DFT results

Formula  Space group  System  Theory  Mean distance from O to 2 Ge neighbours (for the defect's O, 64-site cell, one k-point) [Å]  Net spin moment [μB]
diamond-cubic Ge  Fd-3m  Ga on Ge's site next to interstitial O, at the measured lattice, charge -1, C1 but nearly Cs symmetry  r²SCAN  1.784  0